monoclinic HfO2 (space group No. 14), v_O defect | hybrid DFT (HSE06) (remark: another spin is within 0.1 eV) | net spin moment (charge -2): 2 μB